Simulation summary

* SnTiBa2O6 (Fm-3m): LDA mixing enthalpy with respect to R3m BaTiO3 and R3m BaSnO3 -9.024 meV atom⁻¹